When HfPd₉Sb₂ (P4/mmm, #123) is calculated with DFT (r2SCAN), the hafnium 5d occupation number per atom is 2.7, the band center ε_5d − E_F of occupied Hf states is -3.50 eV, the palladium 4d occupation number per atom is 9.3, the band center ε_4d − E_F of occupied Pd states is -3.24 eV, the antimony 5s occupation number per atom is 1.6 and the band center ε_5s − E_F of occupied Sb states is -10.15 eV.
We ran DFT (r2SCAN) on V₄SiSb₂ (I4/mcm, #140) and found that its vanadium 3d occupation number per atom is 4.0, its band center ε_3d − E_F of occupied V states is -1.99 eV, its silicon 3p occupation number per atom is 3.1, its band center ε_3p − E_F of occupied Si states is -4.60 eV, its antimony 5s occupation number per atom is 1.6 and its band center ε_5s − E_F of occupied Sb states is -10.30 eV.